Calculated properties

- monoclinic HgCu₂SiTe₃Se [Cm]: r²SCANh calculated least direct gap 0.78 eV, calculated band gap with spin-orbit coupling 0.57 eV, density 6.40 g/cm³, energy above competing phases 16 meV/atom
- rhombohedral In₆TeO₁₂ [R3̄]: DD-RSH-CAM with spin-orbit coupling calculated band gap 3.9 eV
- SbAsSe3 [Pnma], (101) surface: r²SCAN+rVV10 surface energy 0.2 J/m2
- cubic WCsN₂(331) surface [Fd3̄m]: r2SCAN surface energy 0.6 J/m2
- cubic SnSc₃B [Pm3̄m]: PBEsol bulk modulus 89 GPa
- monoclinic Ti₅ThMg₄O₁₆ [Cm]: r²SCANh volume 11 Å³/atom
- monoclinic AlCoO₃(103) surface [P2₁/m], no spin: r²SCAN+U+rVV10 surface energy 1.0 J/m2
- rhombohedral Pd₉LaBa₂(0001) surface [R3̄m]: r2SCAN surface energy 0.8 J/m2